According to HSE06 ΔSCF on r2SCAN+rVV10 geometries, a surface O atom (bonded to Si, and to Sn of the adsorbate; 0.3 Å below the adsorbate-free surface's top heavy atom) beside the adsorbed product of the step O-SnCl* + Sb(SiMe3)3 → O-Sn(Sb(SiMe3)2)* + SiMe3Cl (earlier: SnCl2 binds at O-H and loses Cl as HCl) on hydroxylated α-cristobalite SiO2(101) (single silanols, 4.9 OH/nm²) (adsorption density 0.61 nm⁻²) (remark: its lab check passed, but had no case like this; the product may have lower forms; less sure, as electrons probably drifted into a level that the hole pulls down) has a core-level O 1s binding energy (from the vacuum level of the adsorbate-free surface, calibrated to one measured line) of 535.85 eV and a core-level O 1s binding-energy shift (relative to the substrate's own line) of -2.10 eV.
At the ωB97M-V/SMD//B3LYP-D4 with no outer waters level, [Mg(C3H2O4)(OH)(H2O)3]- in aqueous media (octahedral, singlet, ligand bound by 2 carboxyl O; ligand, in any protonation state: malonate) shows a Wiberg bond order from Mg to the ligand's carboxyl O of 0.11, a Wiberg bond order from Mg to hydroxide of 0.12, a lowest Wiberg bond order from Mg to water of 0.06 and a highest Wiberg bond order from Mg to water of 0.09.
At the r²SCAN level, the N–Mg complex (NO–MgHf) in o-HfO2 (space group Pca21, orthorhombic) (charge +2, at a 3-fold site of O, C1 symmetry, local vibrational mode: the highest of 2) (remark: its lab check passed, but had no case like this) shows a harmonic wavenumber of 1128 cm-1 and a harmonic wavenumber (¹⁵N in place of ¹⁴N at the defect's N) of 1105 cm-1.
At the rev-vdW-DF2 level, an ordered monolayer of the sulfonic acid C4H10O3S (R-SO3H → RSO3* + ½ H2, R = butyl) on bare Ir(111) surface (5.24 molecules/nm², 1 per cell) (remark: this kind of calculation missed its lab check) shows a monolayer thickness (from the uncoated surface's top atom to the molecules', not counting H) of 7.3 Å.
According to r²SCAN, the MnP-type NiSi (011) twin boundary with Mo in place of Si (1.51 at/nm² of solute) (remark: not checked against measurements; the solute's site lies off the boundary plane) has a segregation energy from the same sort of site in bulk NiSi (negative if bound) (most stable site) of -0.02 eV.
According to PBEsol on HSE06 geometries, the Si–S complex (SiAl–SN) in AlN (charge +1, spin 1/2, about Cs symmetry, nucleus: Al with 4 N at 1.89 to 1.93 Å, 3.28 Å from the atom with the most spin) (remark: the sign means little, as η is near 1) has a quadrupole coupling eQVzz/h of ²⁷Al of -1.91 MHz.
At the PBEsol ΔSCF on r2SCAN+rVV10 geometries level, an N atom (bonded to 3 C and Al) of intact adsorbed AlH3(NEtMe2) on hydroxylated α-Al2O3(0001), with 15.3 bridging OH per nm² (coverage 0.73 per nm²) (remark: not checked against measurements) shows a core-level N 1s binding-energy shift (relative to N bonded to 3 C and Al in gaseous AlH3(NEtMe2)) of -1.61 eV.
At the LAK on r2SCAN geometries level, an O atom (bonded to 2 In, 1 Ga and 1 Zn; 2.91 Å from the defect) at interstitial H (charge -1; as a hydroxyl; nearest metals Zn at 2.3 Å, Zn at 2.4 Å, Ga at 2.6 Å, In at 2.6 Å and In at 3.0 Å) in amorphous In-Ga-Zn-O (In:Ga:Zn = 1:3:2) (remark: such values missed their lab check; a learned potential made the glass; metals trap two of the electrons, and in HSE06 such forms are almost never as stable as charge +1) shows a quadrupole coupling C_Q of ¹⁷O of 2.32 MHz.
At the rev-vdW-DF2 level, Ru(Me-amd)(CO) adsorbed on Ru(10-15) precovered with 11.8 O per nm² (1.35 nm² cell, Me-amd: N,N'-dimethylacetamidinate) (remark: this method missed its lab check on clean surfaces; the search may have missed a lower arrangement of the layer) shows a formation energy (against Ru(s), CH4(g), NH3(g), H2O(g) and H2(g)) of 5.70 eV.
According to HSE06-D3(BJ)//r2SCAN+rVV10, the etch step (*Si)2(*SiH)SnH + H2O2(g) → (*Si)(*SiH)SnH(OH) + *Si(OH) (H2O2 breaking the Sn-Si back bond; Sn in place of the reacting Si atom) on (2×1)-reconstructed Si(100) surface with each dimer atom capped by a single H (periodic slab with a lateral area of 1.18 nm²) (remark: its k-points omit Γ, so the gap may be too wide) has a theoretical gap of the thin slab with its surface states (before the step) of 2.08 eV, a highest occupied level of the slab (before the step, relative to vacuum) of -5.39 eV, a lowest unoccupied level of the slab (before the step, relative to vacuum) of -3.31 eV and a theoretical gap of the thin slab with its surface states (with the products adsorbed) of 2.19 eV.
At the RPBE-D3//r2SCAN+rVV10 level, NF3 adsorbed on Si0.5Ge0.5(100) with OH on the Si and H on the Ge of each dimer, on alternate sides of the row (coverage 0.82 per nm², reacted: split into NF2 (on Ge) and F (on Si), 1 F-N bond opened) (remark: not checked against measurements; one random arrangement of the alloy; other products may be lower) shows a reactive adsorption energy from the gas (negative if exothermic) of -3.11 eV.
At the harmonic transition-state theory on r2SCAN+rVV10//rev-vdW-DF2 level, Rh(hfac)(CO)2* → Rh(CO)2* + hfac* on the Rh(100) surface (hfac: hexafluoroacetylacetonate) (remark: the same calculation in rev-vdW-DF2 missed its lab check on barriers; the saddle has no imaginary mode on a rigid slab; the barrier may be too low, as DFT didn't follow the whole path) shows a log10 of the forward rate constant in s⁻¹ (200 °C) of 3.6, a log10 of the forward rate constant in s⁻¹ (300 °C) of 5.3, a log10 of the forward rate constant in s⁻¹ (400 °C) of 6.5, a log10 of the backward rate constant in s⁻¹ (300 °C, per site at unit coverages) of 6.0 and a log10 of the reaction probability per collision from the gas (300 °C) of 0.0.
At the harmonic transition-state theory on rev-vdW-DF2 level, the reaction MoCp(CO)2(NO)* → MoCp(CO)(NO)* + CO* on Mo(321) precovered with 10.8 O per nm² (1.67 nm² cell) (remark: this method missed its lab check on clean surfaces' barriers; may be too fast, as any rise to the separated fragments isn't counted) shows a log10 of the forward rate constant in s⁻¹ (200 °C) of 3.3, a log10 of the forward rate constant in s⁻¹ (300 °C) of 5.0, a log10 of the forward rate constant in s⁻¹ (400 °C) of 6.1 and a log10 of the reaction probability per collision from the gas (300 °C, if the layer doesn't block it) of 0.0.
According to HSE06-D3//r2SCAN+rVV10, SiH2Cl2 adsorbed on bare rutile GeO2(110) (coverage 0.93 per nm², intact) (remark: not checked against measurements; depends on the slab's thickness; at best metastable, as a reacted form is lower in r2SCAN+rVV10) has an adsorption energy (negative if bound) of -0.90 eV.
According to DD-RSH-CAM, Ni on Sn's site in Zn2SnO4 (space group P4122) (remark: less sure for a partly filled d or f shell; the carriers may be the host's own; a charge may not be stable; the host's gap may be too wide; this method missed its lab check) has a transition level above valence band (+2/+1) of 1.46 eV and a transition level below conduction band (+2/+1) of 3.32 eV.
According to HSE06 ΔSCF on r2SCAN+rVV10 geometries, an O atom (bonded to H and O, and to Ga of the surface) of intact adsorbed H2O2 on pristine GaN(10-10) (adsorption density 1.01 nm⁻²) (remark: not checked against measurements; at best metastable, as a reacted form is lower; less sure, as electrons probably drifted into a level that the hole pulls down) has a core-level O 1s binding-energy shift (relative to O bonded to H and O in gaseous H2O2) of -1.12 eV.